crystal & symmetry & case & method & remark & result \\
\hline
FeInSrF6 & P3m1 & lattice fixed to that of BaInFeF6 & r2SCAN+rVV10 & - & max. atomic spin moment m_s 4.140 μB \\
MoCs2OBr5 & I4mm & - & PBEsol+SOC & - & max. atomic spin moment m_s 0.802 μB; magnitude of the largest atomic orbital magnetic moment 0.023 μB \\
ZnMnSr2O2Se2 & Cm & - & HSEsol & - & max. atomic spin moment m_s 3.990 μB \\
MnCa2O3 & Immm & - & rev-vdW-DF2+U & - & max. atomic spin moment m_s 4.573 μB \\
MgVI4 & R-3m & +1.2% uniaxial strain along [11-20] & r2SCAN+D3(BJ) & - & max. atomic spin moment m_s 2.824 μB; E(ε) − E(0) 0.742 meV atom⁻¹; uniaxial stress σ (positive in tension) 0.590 GPa \\
CrTiSi3C5 & P3m1 & - & HSE06 & - & max. atomic spin moment m_s 2.108 μB \\
Mn4CdSe4Te & Cm & - & TASK & not the ground state & max. atomic spin moment m_s 4.559 μB \\
CrPbF6 & R-3 & - & GGA-PBEsol & doubtful & max. atomic spin moment m_s 1.717 μB \\